Li₄OBrI [I4mm, No. 107]
functional: TASK
m$_e$*: 1.07 m₀

Ba2PdCu [R3m]
functional: HSE06
remark: doubtful
average Fermi velocity: 4.483 10⁵ m/s

Cs$_2$Ag$_2$SeTe [P4mm]
functional: HSE06
calculated band-gap energy: 1.67 eV

Ce$_2$O$_2$Te [P$\bar{3}$m1]
functional: HSE06
magnetic moment: 0.40 μ_B/atom

SrGeO$_2$ [Pmmn]
functional: r²SCAN
unit-cell edge length a: 3.780 Å
b: 5.972 Å
c lattice constant: 6.894 Å
mass density: 4.103 g/cm^3
average nearest-neighbor distance: 1.956 Å
average distance between Ge and its 2 nearest neighbours: 1.768 Å

In3Ga5Se5S3 [P3m1], at 2 GPa
functional: HSE06+D3(BJ)
calculated minimum direct band gap: 1.665 eV

SrCuGe [P6$_3$/mmc]
functional: LDA
V/N: 22.0 Å³ per atom

GeO [P6$_3$mc]
functional: DD-RSH-CAM
calculated minimum direct band gap: 3.385 eV

Sr$_2$GaNbO$_6$ [I4/m]
functional: PBEsol
remark: doubtful
m$_e$*: 1.55 m₀

In$_4$P$_3$Sb [I$\bar{4}$2m]
functional: LDA
V/N: 26.8 Å³ per atom

Au$_2$CuSn [R3m]
functional: SG4
V/N: 18.4 Å³ per atom

LaAgPt$_2$Tl$_2$ [Cccm]
functional: r²SCAN
V/N: 22.3 Å³ per atom